Computed values

[detailed balance with unit sticking on rev-vdW-DF2] cod adsorbed on Al/Cu-terminated η2-CuAl(001) (axes b < c < a), cod: 1,5-cyclooctadiene (remark: this method missed its lab check on binding energies): desorption rate constant at 200 °C, log10(k/s⁻¹) = 3.5, desorption rate constant at 300 °C, log10(k/s⁻¹) = 6.0, desorption rate constant at 400 °C, log10(k/s⁻¹) = 7.8
[detailed balance with unit sticking on rev-vdW-DF2] Al(hfac)(CH3)2 adsorbed on Rh(100), hfac: hexafluoroacetylacetonate (remark: this method missed its lab check on binding energies): desorption rate constant at 200 °C, log10(k/s⁻¹) = -8.3, desorption rate constant at 300 °C, log10(k/s⁻¹) = -3.2, desorption rate constant at 400 °C, log10(k/s⁻¹) = 0.4